Within r2SCAN meta-GGA, LaRuZn4 [No. 51] is found to have a nearest-neighbour La–Ru distance of 2.47 Å, a nearest-neighbour Ru–Zn distance of 2.50 Å and a NN Zn–Zn separation of 2.65 Å.
CaIr4Ge2 [P42/mnm] was studied in r2SCAN meta-GGA, where its Fermi-level DOS including spin-orbit effects equals 0.40 per eV per atom.
Within r2SCAN+U, MgInUCl6 [No. 163] is found to have an absolute local spin moment on U including SOC of 2.61 Bohr magnetons and a net spin magnetic moment including spin–orbit interaction of 2.90 μB per formula unit.
Ca3MgO4 [No. 65] was studied in r2SCAN meta-GGA, where its average volume of calcium atoms by Bader partitioning equals 11.2 Å³, its average volume of magnesium atoms by Bader partitioning equals 5.3 Å³ and its average volume of oxygen atoms by Bader partitioning equals 15.7 Å³.